Calculated properties

[SevenNet-0 (machine-learned potential)] HfTaNb2C4 in No. 187, -2.25% uniaxial strain parallel to [0001]: energy difference ΔE with respect to the unstrained lattice = 12.96 meV/atom, uniaxial stress (+ tensile, − compressive) = -13.99 GPa
[PBEsol] Fe2Co3Ni3 in No. 115: net spin moment = 1.5 μB per atom
[PBE] Li2InAl in No. 225: lowest ω_opt(Γ) (< 0 if imaginary) = 135.1 cm^-1
[LDA] CoNi3Si8 in P4/mmm, +2.25% shear strain between [110] and [001]: average DOS within approximately ±0.4 eV of the Fermi level = 0.193 states/eV per atom, energy difference ΔE with respect to the unstrained lattice = 2.247 meV/atom, shearing stress (τ) = 2.572 GPa
[PBE0@PBE] octalithium plumbate in No. 148, +0.8% uniaxial strain parallel to [0001]: calculated minimum direct band gap = 4.896 eV
[PBE+U] Ag2Mn2Ge2O7 in No. 40: lattice parameter a = 14.48 Å, b lattice parameter = 9.990 Å, c lattice constant = 5.360 Å
[PBE] pyrochlore calcium pyrotantalate: hole effective mass (harmonic mean over directions) = 1.662 m₀
[PBE] Zr2TiSiO8 in I-4: E_form = -3.1 eV atom⁻¹
[WC] 6H-zinc monoselenide in No. 186, +3% [1-100] uniaxial strain, lateral dimensions fixed: calculated energy gap = 1.1 eV [measured: unstrained ZnSe (F-43m): band gap 2.7 eV (bulk)]
[LDA] VCoSi in No. 216, +1% equibiaxial strain in (001): energy difference ΔE with respect to the unstrained lattice = 3.032 meV/atom, mean in-plane stress (negative in compression) = 3.855 GPa
[HSE06] SiGe5N8 in No. 6: calculated energy gap = 4.1 eV
[PET-OMAD-S (machine-learned potential)] cadmium tin diphosphide in No. 160: volume per atom = 25 A^3/atom
[AM05] SrAl2Si2 in No. 164, P = 1 GPa: volume per atom = 22 A^3/atom
[r2SCAN0] scandium orthotantalate in No. 15: calculated minimum direct band gap = 6.640 eV
[PBEsol] InAlO3 in No. 155: calculated energy gap = 2.2 eV
[PBE] Ba2SbNbO6 in No. 123: volume per atom = 16 A^3/atom
[MS2] PtPd3Ge4 in No. 6: average DOS within approximately ±0.2 eV of the Fermi level = 0.281 states/eV per atom
[PBEsol] Zr3SiO8 in No. 25, same cell size and shape as Zr3TiO8: me* = 0.53 m₀
[PBE+D3(BJ)] WMoS2Se2 in Pm, -3% biaxial strain in the (001) plane: lowest ω_opt(Γ) (< 0 if imaginary) = 131.8 cm^-1
[CHGNet 0.3.0 (machine-learned potential)] BaMgVO4 in I4mm: stiffness matrix element C11 = 146.4 GPa, stiffness matrix element C12 = 28.32 GPa, stiffness matrix element C13 = 29.18 GPa, stiffness matrix element C33 = 90.15 GPa, stiffness matrix element C44 = -5.91 GPa
[r2SCAN] TiAl2 in No. 225, same cell size and shape as PtAl2 (remark: without LO-TO splitting): highest phonon wavenumber at q = 0 (without LO–TO splitting) = 398 cm^-1
[PBE] InAl2P2Sb in No. 156: speed of sound (shear waves, polycrystal) = 2.966 km s⁻¹, ΘD (elastic) = 333.4 K
[optB88-vdW] In8Te3Se3S2 in No. 156, +2.4% uniaxial strain parallel to [1-100]: volume per atom = 33 A^3/atom
[PBEsol] rock salt gallium mononitride: E_form = -0.2 eV atom⁻¹ [measured: GaN (P63mc): formation enthalpy -37.7 kcal/mol (N2 equilibrium pressure)]